Sr2Fe2BiAsN in Cm; PET-OMat-S (machine-learned potential); V/N: 21.0 Å³ per atom